Simulation summary

## InAlN2 in Pmc21, Sr on Al's site
r2SCAN, against HSE06's band edges results
acceptor ionization energy: 1.01 eV
deepest defect transition level, from the nearer of the VBM and CBM: 1.01 eV

## BiCuSe2 (bismuth copper selenide) in #62
r2SCAN+rVV10 results
volume: 24.6 Å³/atom